DFT results

Calculations on Sr2CaMg5 (I4/mmm, No. 139) with DFT-r2SCAN yield a mean Bader basin volume (Sr) of 24.9 Å³, a mean Bader basin volume (Ca) of 17.9 Å³ and a mean Bader basin volume (Mg) of 36.8 Å³.
With DFT-r2SCAN, we obtain for NiAsP (P2_13, No. 198) a mean Bader basin volume (Ni) of 11.0 Å³, a mean Bader basin volume (As) of 16.8 Å³ and a mean Bader basin volume (P) of 16.0 Å³.
With DFT-r2SCAN, we obtain for BaSrPd3P3 (Immm, No. 71) a mean Bader basin volume (Ba) of 23.6 Å³, a mean Bader basin volume (Sr) of 17.5 Å³, a mean Bader basin volume (Pd) of 19.7 Å³ and a mean Bader basin volume (P) of 19.8 Å³.
With r2SCAN+rVV10, we obtain for Sn3Te3Se (P2_1/m, No. 11) a mean Bader basin volume (Sn) of 23.0 Å³, a mean Bader basin volume (Te) of 39.5 Å³ and a mean Bader basin volume (Se) of 28.8 Å³.
Calculations on SrN2I2 (C2/m, No. 12) with r2SCAN+rVV10 yield a mean Bader basin volume (Sr) of 20.4 Å³, a mean Bader basin volume (N) of 19.8 Å³ and a mean Bader basin volume (I) of 56.7 Å³.
With r2SCAN+U, we obtain for AgCuF3 (P6_3/mmc, No. 194) a mean Bader basin volume (Ag) of 18.7 Å³, a mean Bader basin volume (Cu) of 10.8 Å³ and a mean Bader basin volume (F) of 13.5 Å³.
With DFT-r2SCAN, we obtain for Y8MgNi2Al (Imm2, No. 44) a mean Bader basin volume (Y) of 22.6 Å³, a mean Bader basin volume (Mg) of 25.8 Å³, a mean Bader basin volume (Ni) of 31.7 Å³ and a mean Bader basin volume (Al) of 40.0 Å³.
With r2SCAN+rVV10, we obtain for SbTe2 (P-3m1, No. 164) a mean Bader basin volume (Sb) of 24.2 Å³ and a mean Bader basin volume (Te) of 35.6 Å³.
With DFT-r2SCAN, we obtain for MnC4N6 (P4_2/mnm, No. 136) a mean Bader basin volume (Mn) of 10.1 Å³, a mean Bader basin volume (C) of 7.6 Å³ and a mean Bader basin volume (N) of 19.3 Å³.
With DFT-r2SCAN, we obtain for Ca3Pd4In2 (C2/m, No. 12) a mean Bader basin volume (Ca) of 14.8 Å³, a mean Bader basin volume (Pd) of 27.1 Å³ and a mean Bader basin volume (In) of 25.5 Å³.
With r2SCAN+rVV10, we obtain for PtTe2 (P-3m1) a mean Bader basin volume (Pt) of 21.1 Å³ and a mean Bader basin volume (Te) of 26.9 Å³.
With r2SCAN+rVV10, we obtain for Rb6AuI2Br3 (C2/m, No. 12) a mean Bader basin volume (Rb) of 30.1 Å³, a mean Bader basin volume (Au) of 55.1 Å³, a mean Bader basin volume (I) of 61.8 Å³ and a mean Bader basin volume (Br) of 49.7 Å³.
Calculations on La4PdIn (F-43m) with DFT-r2SCAN yield a mean Bader basin volume (La) of 30.2 Å³, a mean Bader basin volume (Pd) of 31.9 Å³ and a mean Bader basin volume (In) of 35.1 Å³.
Calculations on Dy2Ni3Si5 (Ibam, No. 72) with DFT-r2SCAN yield a mean Bader basin volume (Dy) of 15.2 Å³, a mean Bader basin volume (Ni) of 14.2 Å³ and a mean Bader basin volume (Si) of 15.0 Å³.
Calculations on La2Fe5Co12 (R-3m, No. 166) with DFT-r2SCAN yield a mean Bader basin volume (La) of 19.5 Å³, a mean Bader basin volume (Fe) of 11.7 Å³ and a mean Bader basin volume (Co) of 13.3 Å³.
Calculations on Cr2CoIr (Pmm2, No. 25) with DFT-r2SCAN yield a mean Bader basin volume (Cr) of 10.2 Å³, a mean Bader basin volume (Co) of 12.7 Å³ and a mean Bader basin volume (Ir) of 18.2 Å³.